Formula & System & Theory & Remark & Infrared intensity (per cell, field normal to the surface) [km/mol] \\
\hline
otherwise H-terminated Si(110) & band of the bend of SiH bonded to Ge (mixed with the bend of SiH bonded to three Si; one mode per cell) at the reacting site after the step SiH3* → SiH* + H2(g) (at two bonded surface atoms (Ge-SiH3 and Ge-H)), 1.3 nm² per periodic cell & PBEsol & not checked against measurements; the product may have lower forms & 0.7 \\